Computed values

BaGa2SiS6 (space group P1) | r2SCAN, of the electrons alone, at long wavelengths | refractive index (RI): 2.280 | birefringence magnitude: 0.062